Simulation summary

orthorhombic CsCNSe (space group Pnma), (100) surface plane, 8.1 Å film by SCAN+rVV10 => computed minimum direct band gap 4.311 eV
rhombohedral Cs5CuSb2 (space group R-3m) by MVS => computed minimum direct band gap 1.752 eV